First-principles data

compound	symmetry	theory	remark	result
Al5 Ca5 In1(0001) surface	P-6m2, no. 187	r2SCAN	on the Ca side of (0001), N next to Ca, H to Al and Ca	barrier to splitting adsorbed NH3 in r2SCAN 1.09 eV; barrier to splitting gaseous NH3 in r2SCAN 0.34 eV; energy of NH3's fragments side by side in r2SCAN -1.06 eV; transition-state energy for splitting NH3 in r2SCAN 0.339 eV
Sc3 Se1(031) surface	Pnma, no. 62	r2SCAN	on (031), next to Sc	barrier to splitting adsorbed NH3 in r2SCAN 0.45 eV; transition-state energy for splitting NH3 in r2SCAN -0.704 eV; energy of NH3's fragments side by side in r2SCAN -3.36 eV
N3 Sc2 Zr1(001) surface	I4/mmm, no. 139	r2SCAN	on (001), N next to Sc, H to N and Sc	barrier to splitting adsorbed NH3 in r2SCAN 0.59 eV; transition-state energy for splitting NH3 in r2SCAN -0.05 eV
Dy4 Sn1 Te3(100) surface	I4/mmm, no. 139	r2SCAN	on (100), N next to Dy, H to Dy and Sn	barrier to splitting adsorbed NH3 in r2SCAN 1.23 eV; barrier to splitting gaseous NH3 in r2SCAN 0.17 eV; transition-state energy for splitting NH3 in r2SCAN 0.172 eV